1. a-InGaZnO (In:Ga:Zn = 3:2:1), metal atom (of those within 4 Å) whose 1s level changes most at interstitial H (charge +1): LAK ΔSCF on r2SCAN geometries (remark: not checked against measurements; a learned potential made the glass; without the cell's charged background, about 0.2 eV higher per unit of positive charge; some sites include a lasting rearrangement of the glass) In 3d BE shift vs. the defect-free film's In mean (lowest of 12 In sites) -0.27 eV, In 3d chemical shift with respect to the average In 3d binding energy in the defect-free film, highest of 12 sites where that atom is indium 0.67 eV, mean Zn 2p core-level binding-energy shift over 4 Zn sites (relative to the Zn mean in the defect-free film) 0.38 eV, Zn 2p BE shift vs. the defect-free film's Zn mean (lowest of 4 Zn sites) 0.15 eV, Zn 2p chemical shift with respect to the average Zn 2p binding energy in the defect-free film, highest of 4 sites where that atom is zinc 0.66 eV
2. amorphous InGaO_x (In/Ga = 3/1), In atom (with a share of the trapped electrons; neighbours O at 2.13, 2.17, 2.18 and 2.25 Å; nearest metal In at 3.07 Å; 1.74 Å from the defect) at an O vacancy (charge 0; the missing O was bonded to 4 In; nearest metals In at 1.7 Å, In at 2.2 Å, In at 2.4 Å, In at 2.8 Å and In at 3.3 Å): HSE06 ΔSCF on r2SCAN geometries (remark: not checked against measurements; a learned potential made the glass; it may ionize in a larger cell) In 3d chemical shift in binding energy, referenced to the average of all In sites in the defect-free film -0.61 eV
3. amorphous In-Ga-Zn oxide (In:Ga:Zn = 2:1:1), In atom (with a share of the trapped electrons; neighbours O at 2.08, 2.15 and 2.18 Å; nearest metal In at 2.85 Å; 2.3 Å from the defect) at an O vacancy holding one H (charge -1; as H on metal; the missing O was bonded to 1 In and 2 Ga; nearest metals Ga at 1.9 Å, Ga at 2.0 Å, In at 2.3 Å, In at 3.0 Å and Zn at 3.5 Å): r2SCAN ΔSCF (remark: not checked against measurements; a learned potential made the glass; it may ionize in a larger cell; metals trap two of the electrons, and in HSE06 such forms are almost never as stable as charge +1; without the cell's charged background, about 0.2 eV higher per unit of positive charge) In 3d chemical shift in binding energy, referenced to the average of all In sites in the defect-free film -0.53 eV
4. glassy In$_{2}$O$_{3}$, In atom (neighbours O at 2.11, 2.21, 2.22, 2.23, 2.45 and 2.51 Å; H at 1.92 Å; nearest metal In at 3.33 Å; 1.92 Å from the defect) at an O vacancy with one H 3.8 Å away (charge -1; as H on metal; the missing O was bonded to 3 In; the metals nearest to the vacant site are In at 1.8 Å, In at 1.9 Å, In at 2.2 Å, In at 3.5 Å and In at 3.5 Å): LAK ΔSCF on r2SCAN geometries (remark: not checked against measurements; a learned potential made the glass; it may ionize in a larger cell; metals trap two of the electrons, and in HSE06 such forms are almost never as stable as charge +1; without the cell's charged background, about 0.2 eV higher per unit of positive charge) In 3d chemical shift in binding energy, referenced to the average of all In sites in the defect-free film -0.02 eV
5. a-InGaZnO (In:Ga:Zn = 4:1:1), In atom (neighbours O at 2.12, 2.13, 2.15, 2.16 and 2.19 Å; H at 1.94 Å; nearest metal In at 2.98 Å; 1.94 Å from the defect) at an O vacancy holding one H (charge +1; as H on metal; the missing O was bonded to 4 In; nearest metals In at 2.1 Å, In at 2.3 Å, In at 2.5 Å, In at 2.6 Å and Ga at 3.3 Å): LAK ΔSCF on r2SCAN geometries (remark: not checked against measurements; a learned potential made the glass; without the cell's charged background, about 0.2 eV higher per unit of positive charge) In 3d chemical shift in binding energy, referenced to the average of all In sites in the defect-free film 0.15 eV
6. amorphous InGaO_x (In/Ga = 2/1), In atom (neighbours O at 2.01, 2.09, 2.10, 2.17 and 2.63 Å; nearest metal Ga at 3.07 Å), pristine structure from quench run 8: HSE06 ΔSCF on r2SCAN geometries (remark: not checked against measurements; a learned potential made the glass) In 3d chemical shift in binding energy, referenced to the average of all In sites in the defect-free film 0.59 eV
7. a-InGaZnO (In:Ga:Zn = 2:1:3), In atom (with a share of the trapped electrons; neighbours O at 2.25, 2.27, 2.31, 2.36 and 2.41 Å; nearest metal Zn at 3.03 Å; 1.91 Å from the defect) at an O vacancy (charge 0; the missing O was bonded to 3 In; nearest metals In at 1.9 Å, In at 2.0 Å, In at 2.6 Å, Ga at 2.7 Å and Ga at 3.2 Å): HSE06 ΔSCF on r2SCAN geometries (remark: not checked against measurements; a learned potential made the glass) In 3d chemical shift in binding energy, referenced to the average of all In sites in the defect-free film -0.44 eV
8. non-crystalline SiO$_{2}$ layer over a non-crystalline InGaZnO$_{4}$ underlayer, In atom (bonded to 5 O at 2.04 to 2.37 Å; 2.9 Å from the defect's centre; 2.2 Å into the amorphous InGaZnO4 from the interface) at a Ga vacancy with added H (charge 0; 2.8 Å into the amorphous InGaZnO4 from the interface) in a stack: r2SCAN ΔSCF on HSE06 geometries (remark: atoms' shifts narrowly missed their lab check; one small model of the interface; includes a wider rearrangement of the stack) E$_{B}$ − ⟨E$_{B}$⟩ for In 3d (average taken inside the amorphous InGaZnO$_{4}$ without the defect) 0.49 eV
9. a-InGaZnO (In:Ga:Zn = 5:1:3), In atom (with a share of the trapped electrons; neighbours O at 2.17, 2.20, 2.25 and 2.36 Å; nearest metal Ga at 2.66 Å; 4.73 Å from the defect) at an O vacancy holding one H (charge -1; as H on metal; the missing O was bonded to 1 In, 1 Ga and 1 Zn; nearest metals Zn at 1.5 Å, In at 2.1 Å, Ga at 2.5 Å, Zn at 3.3 Å and Zn at 3.4 Å): LAK ΔSCF on r2SCAN geometries (remark: not checked against measurements; a learned potential made the glass; it may ionize in a larger cell; metals trap two of the electrons, and in HSE06 such forms are almost never as stable as charge +1; without the cell's charged background, about 0.2 eV higher per unit of positive charge) In 3d chemical shift in binding energy, referenced to the average of all In sites in the defect-free film -0.38 eV
10. amorphous InZnO_x (In/Zn = 2/1), In atom (neighbours O at 2.06, 2.10, 2.16 and 2.20 Å; H at 1.92 Å; nearest metal Zn at 2.93 Å; 1.92 Å from the defect) at an O vacancy holding one H (charge +1; as H on metal; the missing O was bonded to 3 In and 1 Zn; nearest metals In at 2.1 Å, Zn at 2.4 Å, In at 2.6 Å, In at 2.7 Å and In at 3.0 Å): r2SCAN ΔSCF (remark: not checked against measurements; a learned potential made the glass; includes a lasting rearrangement of the glass; without the cell's charged background, about 0.2 eV higher per unit of positive charge) In 3d chemical shift in binding energy, referenced to the average of all In sites in the defect-free film 0.14 eV
11. a-InGaZnO (In:Ga:Zn = 5:1:6), In atom (neighbours O at 2.11, 2.11, 2.12, 2.18 and 2.18 Å; nearest metal Zn at 3.02 Å; 2.19 Å from the defect) at an O vacancy (charge +2; the missing O was bonded to 2 In and 2 Zn; nearest metals Zn at 2.1 Å, In at 2.2 Å, In at 2.3 Å, Zn at 2.4 Å and Zn at 3.2 Å): LAK ΔSCF on r2SCAN geometries (remark: not checked against measurements; a learned potential made the glass; without the cell's charged background, about 0.2 eV higher per unit of positive charge) In 3d chemical shift in binding energy, referenced to the average of all In sites in the defect-free film 0.10 eV
12. amorphous In-Ga-Zn oxide (In:Ga:Zn = 1:1:4), In atom (neighbours O at 2.03, 2.15, 2.19 and 2.25 Å; H at 1.78 Å; nearest metal Zn at 3.00 Å; 1.78 Å from the defect) at an O vacancy holding two H (charge 0; as two H on metals; the missing O was bonded to 1 In, 1 Ga and 2 Zn; nearest metals Ga at 1.8 Å, Zn at 2.1 Å, In at 2.4 Å, Zn at 2.6 Å and Ga at 3.3 Å): HSE06 ΔSCF on r2SCAN geometries (remark: not checked against measurements; a learned potential made the glass) In 3d chemical shift in binding energy, referenced to the average of all In sites in the defect-free film 0.15 eV
13. non-crystalline HfO$_{2}$ layer over a non-crystalline In$_{3}$GaZn$_{2}$O$_{8}$ underlayer, In atom (bonded to 3 O at 2.15 to 2.45 Å; 1.6 Å from the defect's centre; 0.5 Å into the amorphous In3GaZn2O8 from the interface) at an O vacancy (charge 0; 0.7 Å into the amorphous In3GaZn2O8 from the interface) in a stack: HSE06 ΔSCF (remark: atoms' shifts narrowly missed their lab check; one small model of the interface) In 3d core-level shift relative to the same atom in the defect-free structure -0.59 eV
14. amorphous InGaO_x (In/Ga = 1/1), In atom (with a share of the trapped electrons; neighbours O at 2.08, 2.10, 2.15 and 2.20 Å; nearest metal In at 2.77 Å; 2.77 Å from the defect) at interstitial H (charge -1; as a hydroxyl; nearest metals Ga at 2.5 Å, In at 2.5 Å, In at 2.7 Å, In at 2.7 Å and In at 2.8 Å): r2SCAN ΔSCF (remark: not checked against measurements; a learned potential made the glass; it may ionize in a larger cell; metals trap two of the electrons, and in HSE06 such forms are almost never as stable as charge +1; includes a lasting rearrangement of the glass; without the cell's charged background, about 0.2 eV higher per unit of positive charge) In 3d chemical shift in binding energy, referenced to the average of all In sites in the defect-free film -0.35 eV
15. amorphous In-Ga-Zn oxide (In:Ga:Zn = 2:3:1), In atom (with a share of the trapped electrons; neighbours O at 2.11, 2.14, 2.16 and 2.24 Å; nearest metal In at 2.75 Å; 4.32 Å from the defect) at interstitial H (charge -1; as a hydroxyl; nearest metals Ga at 2.5 Å, In at 2.7 Å, Ga at 2.9 Å, In at 2.9 Å and Ga at 3.1 Å): HSE06 ΔSCF on r2SCAN geometries (remark: not checked against measurements; a learned potential made the glass; metals trap two of the electrons, and in HSE06 such forms are almost never as stable as charge +1; without the cell's charged background, about 0.2 eV higher per unit of positive charge) In 3d chemical shift in binding energy, referenced to the average of all In sites in the defect-free film -0.36 eV
16. amorphous InZnO_x (In/Zn = 1/3), In atom (with a share of the trapped electrons; neighbours O at 2.19, 2.27, 2.28 and 2.29 Å; nearest metal Zn at 2.55 Å; 2.57 Å from the defect) at interstitial H (charge -1; as a hydroxyl; nearest metals In at 2.6 Å, Zn at 2.7 Å, In at 2.7 Å, Zn at 2.9 Å and Zn at 2.9 Å): r2SCAN ΔSCF (remark: not checked against measurements; a learned potential made the glass; it may ionize in a larger cell; metals trap two of the electrons, and in HSE06 such forms are almost never as stable as charge +1; includes a lasting rearrangement of the glass; without the cell's charged background, about 0.2 eV higher per unit of positive charge) In 3d chemical shift in binding energy, referenced to the average of all In sites in the defect-free film -0.35 eV
17. amorphous InZnO_x (In/Zn = 5/1), In atom (neighbours O at 2.16, 2.16, 2.24, 2.25 and 2.34 Å; H at 1.87 Å; nearest metal Zn at 3.15 Å; 1.87 Å from the defect) at an O vacancy holding two H (charge 0; as two H on metals; the missing O was bonded to 3 In; nearest metals In at 1.8 Å, In at 2.2 Å, In at 2.3 Å, In at 3.1 Å and In at 3.3 Å): HSE06 ΔSCF on r2SCAN geometries (remark: not checked against measurements; a learned potential made the glass; includes a lasting rearrangement of the glass) In 3d chemical shift in binding energy, referenced to the average of all In sites in the defect-free film 0.18 eV
18. wurtzite GaN, substitutional fluorine on the nitrogen site adjacent to substitutional indium on the gallium site, charge 0, atom: In with 3 N at 2.17 to 2.19 Å, 1 F at 2.74 Å and 1 Ga at 2.80 Å, part of the defect: HSE06 ΔSCF on r2SCAN geometries (remark: such values missed their lab check, which had only other elements) In 3d core-level binding energy shift relative to substitutional In on the Ga site in charge state 0 -0.51 eV
19. non-crystalline Al$_{2}$O$_{3}$ layer over a non-crystalline InGaZn$_{4}$O$_{7}$ underlayer, In atom (bonded to 5 O at 2.06 to 2.19 Å; 2.3 Å from the defect's centre; 2.1 Å into the amorphous InGaZn4O7 from the interface) at an O vacancy (charge 0; 1.4 Å into the amorphous InGaZn4O7 from the interface) in a stack: PBEsol ΔSCF on HSE06 geometries (remark: atoms' shifts narrowly missed their lab check; one small model of the interface) In 3d core-level shift relative to the same atom in the defect-free structure 0.10 eV, initial-state term of ΔE$_{B}$(In 3d) relative to the same atom in the defect-free model 0.26 eV, final-state relaxation contribution to the In 3d BE shift vs. the same atom with no defect -0.16 eV
20. amorphous In-Ga-Zn oxide (In:Ga:Zn = 2:1:2), In atom (with a share of the trapped electrons; neighbours O at 2.11, 2.17, 2.22 and 2.31 Å; nearest metal In at 2.84 Å; 2.1 Å from the defect) at an O vacancy with one H 2.9 Å away (charge -1; as H on metal; the missing O was bonded to 2 Ga and 1 Zn; the metals nearest to the vacant site are In at 2.1 Å, In at 2.1 Å, Zn at 2.2 Å, Zn at 3.3 Å and Ga at 3.4 Å): r2SCAN ΔSCF (remark: not checked against measurements; a learned potential made the glass; it may ionize in a larger cell; metals trap two of the electrons, and in HSE06 such forms are almost never as stable as charge +1; includes a lasting rearrangement of the glass; without the cell's charged background, about 0.2 eV higher per unit of positive charge) In 3d chemical shift in binding energy, referenced to the average of all In sites in the defect-free film -0.25 eV
21. a-InGaZnO (In:Ga:Zn = 10:1:1), In atom (with a share of the trapped electrons; neighbours O at 2.15, 2.16 and 2.24 Å; nearest metal In at 2.85 Å; 2.09 Å from the defect) at an O vacancy holding one H (charge -1; as H on metal; the missing O was bonded to 3 In and 1 Zn; nearest metals In at 2.1 Å, In at 2.1 Å, Zn at 2.2 Å, In at 2.6 Å and Zn at 3.7 Å): HSE06 ΔSCF on r2SCAN geometries (remark: not checked against measurements; a learned potential made the glass; it may ionize in a larger cell; metals trap two of the electrons, and in HSE06 such forms are almost never as stable as charge +1; without the cell's charged background, about 0.2 eV higher per unit of positive charge) In 3d chemical shift in binding energy, referenced to the average of all In sites in the defect-free film -0.14 eV